Computed values

DFT (r2SCAN) run on NbVO5 (space group P4/nmm) finished: hole effective mass in the ab plane = 2.1 m0, c-axis hole mass mh,c = 2.0 m0
r2SCAN+rVV10 run on FrIrGe (space group P4/nmm, no. 129) finished: mean atomic volume = 28.0 Å³ per atom